Computed values

Q: What does hybrid DFT (HSE06) give for an As dangling bond (backed by one Al, one Ga and one In) with added Br near the interface of Al2O3 on As-terminated In0.5Ga0.5As(001) (0.8 Å into the In0.5Ga0.5As from interface 2, the lower As-terminated (001) face of In0.5Ga0.5As against Al2O3) (remark: one site in one model; the defect moves or rebonds away from this site; the site was built around H, so may be tight; a lower structure may be missing; the passivant doesn't stay bonded at the defect; not checked against measurements)?
A: The ΔE(passivation) with Br2 molecules as the source or sink of atoms, for ε_F at midgap in In0.5Ga0.5As (negative values exothermic) is -1.12 eV and the energy of passivation by HBr with release of 1/2 H2 (exothermic if negative), Fermi level at mid-gap of In0.5Ga0.5As is -0.57 eV.

Task: estimate the hybrid DFT (HSE06) result for a Si dangling bond (backed by two Si and one O) with added Br near the interface of HfO2 on Si(001) (0.5 Å into the Si from interface 1, the upper (001) face of Si against HfO2) (remark: one site in one model; the site was built around H, so may be tight; a lower structure may be missing; the passivant also bonds to other atoms; not checked against measurements).
Answer: passivation reaction energy referenced to molecular Br2 (E_F at Si mid-gap, negative = exothermic) -1.78 eV and HBr passivation energy E_pass with 1/2 H2 evolved (E_F = E_v + E_g/2 of Si, exothermic if negative) -1.24 eV